TaLaN3 (space group P21/c) by r²SCAN shifted to the HSE06 gap => zero-frequency electronic refractive index 3.00, clamped-ion dielectric permittivity ε(∞) 8.99, optical constant n at 589 nm 3.51, Δn (long-wavelength limit) 0.190, birefringence at 589 nm 0.470, direct absorption onset at α = 1 μm⁻¹ 1.83 eV
AgPbAsO4 (space group P-1) by r²SCAN shifted to the HSE06 gap => zero-frequency electronic refractive index 2.06, clamped-ion dielectric permittivity ε(∞) 4.25, optical constant n at 589 nm 2.13, Δn (long-wavelength limit) 0.057, birefringence at 589 nm 0.072, reciprocal dispersive power 22
GaBF4 (space group I-42m) by r²SCAN shifted to the HSE06 gap => zero-frequency electronic refractive index 1.52, clamped-ion dielectric permittivity ε(∞) 2.31, optical constant n at 589 nm 1.54, Δn (long-wavelength limit) 0.009, birefringence at 589 nm 0.009, reciprocal dispersive power 34
C16H14N2O3 (space group P-1) by r²SCAN+rVV10 shifted to the HSE06 gap => zero-frequency electronic refractive index 1.79, clamped-ion dielectric permittivity ε(∞) 3.19, optical constant n at 589 nm 1.84, Δn (long-wavelength limit) 0.244, birefringence at 589 nm 0.292, reciprocal dispersive power 18
FeCsO4 (space group Pnma) by r²SCAN+U shifted to the HSE06 gap => zero-frequency electronic refractive index 2.14, clamped-ion dielectric permittivity ε(∞) 4.57, optical constant n at 589 nm 1.28, Δn (long-wavelength limit) 0.035, birefringence at 589 nm 0.377, direct absorption onset at α = 1 μm⁻¹ 1.77 eV
V4NiCuO12 (space group C2) by r²SCAN+U shifted to the HSE06 gap => zero-frequency electronic refractive index 2.05, clamped-ion dielectric permittivity ε(∞) 4.22, optical constant n at 589 nm 2.11, Δn (long-wavelength limit) 0.137, birefringence at 589 nm 0.149, reciprocal dispersive power 25
Ti5La4O2S12 (space group Amm2) by r²SCAN shifted to the HSE06 gap => zero-frequency electronic refractive index 3.07, clamped-ion dielectric permittivity ε(∞) 9.43, optical constant n at 589 nm 2.71, Δn (long-wavelength limit) 0.208, birefringence at 589 nm 0.150, direct absorption onset at α = 1 μm⁻¹ 1.21 eV
Mg2Ag2TeO6 (space group C2/m) by r²SCAN shifted to the HSE06 gap => zero-frequency electronic refractive index 1.89, clamped-ion dielectric permittivity ε(∞) 3.57, optical constant n at 589 nm 1.93, Δn (long-wavelength limit) 0.010, birefringence at 589 nm 0.015, reciprocal dispersive power 28
BiYCaSrO6 (space group P-4n2) by r²SCAN shifted to the HSE06 gap => zero-frequency electronic refractive index 1.97, clamped-ion dielectric permittivity ε(∞) 3.87, optical constant n at 589 nm 2.02, Δn (long-wavelength limit) 0.023, birefringence at 589 nm 0.020, reciprocal dispersive power 27
MgCuO2 (space group Cmme) by r²SCAN shifted to the HSE06 gap => zero-frequency electronic refractive index 2.47, clamped-ion dielectric permittivity ε(∞) 6.12, optical constant n at 589 nm 2.71, Δn (long-wavelength limit) 0.434, birefringence at 589 nm 0.563, reciprocal dispersive power 7.3
HfP2S8 (space group P-4n2) by r²SCAN+rVV10 shifted to the HSE06 gap => zero-frequency electronic refractive index 2.31, clamped-ion dielectric permittivity ε(∞) 5.33, optical constant n at 589 nm 2.44, Δn (long-wavelength limit) 0.119, birefringence at 589 nm 0.150, direct absorption onset at α = 1 μm⁻¹ 2.94 eV
InCuGeS4 (space group I-4) by r²SCAN shifted to the HSE06 gap => zero-frequency electronic refractive index 2.50, clamped-ion dielectric permittivity ε(∞) 6.24, optical constant n at 589 nm 2.72, Δn (long-wavelength limit) 0.041, birefringence at 589 nm 0.054, direct absorption onset at α = 1 μm⁻¹ 2.44 eV
SnMnCl4 (space group Pmn21) by r²SCAN+U+rVV10 shifted to the HSE06 gap => zero-frequency electronic refractive index 1.99, clamped-ion dielectric permittivity ε(∞) 3.96, optical constant n at 589 nm 2.06, Δn (long-wavelength limit) 0.075, birefringence at 589 nm 0.078, reciprocal dispersive power 21
C8H9BO5 (space group P-1) by r²SCAN+rVV10 shifted to the HSE06 gap => zero-frequency electronic refractive index 1.74, clamped-ion dielectric permittivity ε(∞) 3.01, optical constant n at 589 nm 1.78, Δn (long-wavelength limit) 0.383, birefringence at 589 nm 0.440, reciprocal dispersive power 21
AgClF (space group C2/c) by r²SCAN shifted to the HSE06 gap => zero-frequency electronic refractive index 3.48, clamped-ion dielectric permittivity ε(∞) 12.1, Δn (long-wavelength limit) 1.607, birefringence at 589 nm 0.817, direct absorption onset at α = 1 μm⁻¹ 1.67 eV, theoretical energy difference ΔE (absorption onset minus band gap) 0.02 eV
FeSbO2F2 (space group C2/c) by r²SCAN+U shifted to the HSE06 gap => zero-frequency electronic refractive index 2.05, clamped-ion dielectric permittivity ε(∞) 4.19, optical constant n at 589 nm 2.23, Δn (long-wavelength limit) 0.294, birefringence at 589 nm 0.537, direct absorption onset at α = 1 μm⁻¹ 2.38 eV
MnFrF3 (space group R-3m) by r²SCAN+U shifted to the HSE06 gap => zero-frequency electronic refractive index 1.57, clamped-ion dielectric permittivity ε(∞) 2.48, optical constant n at 589 nm 1.59, Δn (long-wavelength limit) 0.007, birefringence at 589 nm 0.007, reciprocal dispersive power 71
NaZnCrF6 (space group P-31c) by r²SCAN+U shifted to the HSE06 gap => zero-frequency electronic refractive index 1.47, clamped-ion dielectric permittivity ε(∞) 2.15, optical constant n at 589 nm 1.48, Δn (long-wavelength limit) 0.034, birefringence at 589 nm 0.036, reciprocal dispersive power 74
RhScLa2O6 (space group P21/c) by r²SCAN shifted to the HSE06 gap => zero-frequency electronic refractive index 2.21, clamped-ion dielectric permittivity ε(∞) 4.86, optical constant n at 589 nm 2.26, Δn (long-wavelength limit) 0.017, birefringence at 589 nm 0.020, reciprocal dispersive power 29
SnPdSe4 (space group C2/m) by r²SCAN+rVV10 shifted to the HSE06 gap => zero-frequency electronic refractive index 4.31, clamped-ion dielectric permittivity ε(∞) 18.6, optical constant n at 589 nm 4.00, Δn (long-wavelength limit) 0.307, birefringence at 589 nm 0.758, direct absorption onset at α = 1 μm⁻¹ 0.93 eV
Na3HPo (space group Pm-3m) by r²SCAN shifted to the HSE06 gap => zero-frequency electronic refractive index 2.24, clamped-ion dielectric permittivity ε(∞) 5.03, optical constant n at 589 nm 2.45, reciprocal dispersive power 7.3, direct absorption onset at α = 1 μm⁻¹ 2.96 eV, theoretical energy difference ΔE (absorption onset minus band gap) 0.23 eV
Ag3YS3 (space group R-3) by r²SCAN shifted to the HSE06 gap => zero-frequency electronic refractive index 2.66, clamped-ion dielectric permittivity ε(∞) 7.05, optical constant n at 589 nm 2.97, Δn (long-wavelength limit) 0.062, birefringence at 589 nm 0.039, direct absorption onset at α = 1 μm⁻¹ 2.29 eV
TlCaInCl6 (space group P-31c) by r²SCAN+rVV10 shifted to the HSE06 gap => zero-frequency electronic refractive index 1.78, clamped-ion dielectric permittivity ε(∞) 3.17, optical constant n at 589 nm 1.82, Δn (long-wavelength limit) 0.005, birefringence at 589 nm 0.005, reciprocal dispersive power 29
BeCu2SiS4 (space group I-42m) by r²SCAN shifted to the HSE06 gap => zero-frequency electronic refractive index 2.49, clamped-ion dielectric permittivity ε(∞) 6.18, optical constant n at 589 nm 2.61, Δn (long-wavelength limit) 0.114, birefringence at 589 nm 0.138, reciprocal dispersive power 15
Np2Ag3LiS6 (space group C2/m) by r²SCAN shifted to the HSE06 gap => zero-frequency electronic refractive index 2.85, clamped-ion dielectric permittivity ε(∞) 8.15, optical constant n at 589 nm 3.15, Δn (long-wavelength limit) 0.283, birefringence at 589 nm 0.604, direct absorption onset at α = 1 μm⁻¹ 1.60 eV
Rb3KBi2O5 (space group Cm) by r²SCAN shifted to the HSE06 gap => zero-frequency electronic refractive index 1.82, clamped-ion dielectric permittivity ε(∞) 3.32, optical constant n at 589 nm 1.88, Δn (long-wavelength limit) 0.078, birefringence at 589 nm 0.091, reciprocal dispersive power 20
AmRb2Cl6 (space group I4/m) by r²SCAN+rVV10 shifted to the HSE06 gap => zero-frequency electronic refractive index 1.84, clamped-ion dielectric permittivity ε(∞) 3.38, optical constant n at 589 nm 1.77, Δn (long-wavelength limit) 0.058, birefringence at 589 nm 0.300, direct absorption onset at α = 1 μm⁻¹ 1.87 eV
Pd2KSe3 (space group R-3m) by r²SCAN+rVV10 shifted to the HSE06 gap => zero-frequency electronic refractive index 3.31, clamped-ion dielectric permittivity ε(∞) 11.0, optical constant n at 589 nm 3.61, Δn (long-wavelength limit) 0.735, birefringence at 589 nm 0.873, direct absorption onset at α = 1 μm⁻¹ 1.23 eV
C20H34N4O18U2 (space group P-1) by r²SCAN+rVV10 shifted to the HSE06 gap => zero-frequency electronic refractive index 1.65, clamped-ion dielectric permittivity ε(∞) 2.73, optical constant n at 589 nm 1.68, Δn (long-wavelength limit) 0.037, birefringence at 589 nm 0.035, reciprocal dispersive power 38
Zn3NaF7 (space group C2/c) by r²SCAN shifted to the HSE06 gap => zero-frequency electronic refractive index 1.47, clamped-ion dielectric permittivity ε(∞) 2.16, optical constant n at 589 nm 1.48, Δn (long-wavelength limit) 0.015, birefringence at 589 nm 0.016, reciprocal dispersive power 80
Sr4CoRuO8 (space group Cmmm) by r²SCAN+U shifted to the HSE06 gap => zero-frequency electronic refractive index 2.18, clamped-ion dielectric permittivity ε(∞) 4.76, optical constant n at 589 nm 2.31, Δn (long-wavelength limit) 0.059, birefringence at 589 nm 0.076, direct absorption onset at α = 1 μm⁻¹ 2.82 eV
WDyB4 (space group Pbam) by r²SCAN shifted to the HSE06 gap => zero-frequency electronic refractive index 5.38, clamped-ion dielectric permittivity ε(∞) 28.9, optical constant n at 589 nm 3.80, Δn (long-wavelength limit) 0.466, birefringence at 589 nm 0.538, direct absorption onset at α = 1 μm⁻¹ 0.57 eV